Computed values

Q: What does HSE06 give for CsBaB3O6 (space group P321)?
A: The calculated electronic band gap is 5.66 eV.

Q: What does r2SCAN give for LaCu2 (space group P6/mmm)?
A: The calculated electronic band gap is 0.00 eV.

Task: estimate the HSE06 result for Sr2GeAsN (space group P21/m).
Answer: calculated electronic band gap 0.58 eV

Task: estimate the HSE06 result for C12H8O4 (space group P-1).
Answer: calculated electronic band gap 3.13 eV

Task: estimate the HSE06 result for CaMoSbO6 (space group C2/c).
Answer: calculated electronic band gap 1.77 eV

Q: What does HSE06 give for Bi2O3 (space group R-3c)?
A: The calculated electronic band gap is 3.26 eV.
In experiments on Bi2O3 (α), the band gap is 2.85 eV (indirect).

Q: What does HSE06 give for Bi2ZnCoO6 (space group R3)?
A: The calculated electronic band gap is 0.91 eV.

Task: estimate the HSE06 result for Au3Sb2F18 (space group P21/c).
Answer: calculated electronic band gap 2.69 eV

Q: What does r2SCAN give for Mg3IrCu2 (space group P-3m1)?
A: The calculated electronic band gap is 0.00 eV.

Task: estimate the HSE06 result for C15H9NO3 (space group P21).
Answer: calculated electronic band gap 2.68 eV

Q: What does r2SCAN give for RhRuNbO6 (space group P-31c)?
A: The calculated electronic band gap is 0.00 eV.

Task: estimate the r2SCAN result for Cu2NiSbS4 (space group I-42m).
Answer: calculated electronic band gap 0.00 eV